Crystal; Case; Functional; Remark; Result
IrTa electrode on SiO2; -; r2SCAN; a learned potential made the glass; "effective work function 4.232 eV; work function of the parted electrode 4.195 eV"
c-BN(110) with an Er5Ga3 overlayer; -; r2SCAN with HSE06 band edges; "this method failed its lab check; 4f levels left out"; "electron barrier 2.42 eV; hole barrier 3.36 eV"
P63/mmc TaS2(0001) on Pbca ZnSb(001); -; r2SCAN+rVV10; -; "shortest distance across 2.33 Å; interface dipole 1.68 eV"
monolayer WSi2N4 in contact with Mo(110); -; r2SCAN+rVV10; -; "unrelaxed work of separation 0.850 J/m²; spacing 2.405 Å; work function of the contact 4.854 eV; change of vacuum level on adding the sheet -1.687 eV"
platinum impurity on the Ti site at the C49 TiSi2(010)/Si0.5Ge0.5(001) interface; 1.62×10¹⁴ cm⁻²; r2SCAN; "another sort of site lies lower; the Fermi level reaches a band edge; an idealized interface; this method failed its lab check"; shift of the electron barrier (doped less clean) 0.16 eV
4H-SiC(0001) with an Y2C overlayer; -; r2SCAN with HSE06 band edges; this method failed its lab check; "electron barrier 1.99 eV; hole barrier 1.14 eV"
Fm-3m RbI(110) on Fdd2 Ag2O3(010); -; r2SCAN+rVV10 with HSE06 band edges; -; "valence offset (film less substrate) 0.32 eV; conduction offset (film less substrate) 3.23 eV"
Sb(0001) on top of rutile-structured TiO2(101); -; r2SCAN+rVV10; -; spacing 2.79 Å
Rh(001) on top of baddeleyite-structured HfO2(111); -; r2SCAN+rVV10; -; spacing 1.52 Å
Cmcm CaAg(001)/P-3m1 TiTe2(0001) interface; -; r2SCAN+rVV10; -; "work of separation 1.21 J/m²; shortest distance across 2.79 Å; contact potential -1.83 eV"
P63/mmc MnBi(10-11)/P63mc BeO(11-20) interface; -; r2SCAN+rVV10; this method failed a lab check: work of separation; work of separation 0.71 J/m²
arsenene on SnSe2; -; r2SCAN+rVV10 with HSE06 band edges; this method failed a lab check: barrier for holes; hole barrier from the lower sheet into the upper -0.812 eV
P63/mmc Tm(0001)/Fm-3m ZrO2(111) interface; -; r2SCAN+rVV10; -; "shortest distance across 2.13 Å; interface dipole 0.01 eV"
Pm-3m CoGa(110)/P4/nmm LaCuOSe(100) interface; -; r2SCAN+rVV10; this method failed a lab check: work of separation; work of separation 1.35 J/m²
Pm-3m CsCl(100)/P-4m2 InGaSb2(001) [zincblende (100)] interface; -; r2SCAN+rVV10; -; "work of separation 0.23 J/m²; shortest distance across 2.78 Å; interface dipole -1.61 eV"
I4/mmm La2O2Te(102) on P-3m1 SrZn2P2(10-11); -; r2SCAN+rVV10 with HSE06 band edges; -; "valence offset (film less substrate) -0.64 eV; conduction offset (film less substrate) 0.53 eV"
β-Al1.25In0.5Ga0.25O3/β-Ga2O3 heterojunction on β-Al1.25In0.5Ga0.25O3(−201); -; a dielectric-dependent hybrid with spin–orbit coupling; -; "electron barrier from the first layer into the second -0.687 eV; calculated first layer's gap 5.589 eV; calculated second layer's gap 4.957 eV"
TiN(001) on BeO(11−20) (wurtzite structure); -; r2SCAN+rVV10 with HSE06 band edges; -; electron barrier 3.76 eV
ZrNi3 on Si(001); -; r2SCAN; -; interface energy 0.11 J/m²
I41/amd ZrSiO4(100)/R-3m RbTmO2(0001) interface; -; r2SCAN+rVV10; -; "work of separation 0.35 J/m²; shortest distance across 3.10 Å; interface dipole 1.71 eV"
Pb3Cu electrode on Al2O3; -; r2SCAN; "a learned potential made the glass; this method failed a lab check: effective work function on HfO₂"; effective work function 4.073 eV
vertical BiBrTe/ZrNBr heterostructure of monolayers; -; r2SCAN+rVV10; -; "binding energy 11.95 meV/Å²; spacing 3.666 Å; interface dipole 0.052 eV"
Pnma CaMnO3(010) on Pm-3m TlCl(100); -; r2SCAN+rVV10 with HSE06 band edges; -; "valence offset (film less substrate) -0.54 eV; conduction offset (film less substrate) -0.89 eV"
Ga0.6875In0.3125P/In0.4375Al0.5Ga0.0625P heterojunction on GaAs(001); -; HSE06 with spin–orbit coupling; -; "electron barrier from the first layer into the second -0.135 eV; hole barrier from the first layer into the second 0.340 eV; calculated first layer's gap 1.960 eV; calculated second layer's gap 2.164 eV"